{"formula": "Co3Ga4", "sg": "No. 12", "xc": "DFT-r2SCAN", "formation energy [eV per atom]": -0.16}
{"formula": "RbCdCrF6", "sg": "No. 74", "xc": "r2SCAN+U", "formation energy [eV per atom]": -2.89}
{"formula": "Sc4CNSe2", "sg": "No. 10", "xc": "DFT-r2SCAN", "formation energy [eV per atom]": -1.66}
{"formula": "NbCo4Rh", "sg": "F-43m", "xc": "DFT-r2SCAN", "formation energy [eV per atom]": -0.15}
{"formula": "GaPO4 (gallium(III) phosphate)", "sg": "No. 9", "xc": "DFT-r2SCAN", "formation energy [eV per atom]": -2.29, "measured": "GaPO4 (trigonal, P3121): formation enthalpy = -1413 kJ/mol"}
{"formula": "BiCuNpO6", "sg": "No. 9", "xc": "r2SCAN+U", "formation energy [eV per atom]": -1.89}
{"formula": "Ca4RhAg3", "sg": "R-3m", "xc": "DFT-r2SCAN", "formation energy [eV per atom]": -0.30}
{"formula": "La3Cu7Zn2", "sg": "R-3m", "xc": "DFT-r2SCAN", "formation energy [eV per atom]": -0.16}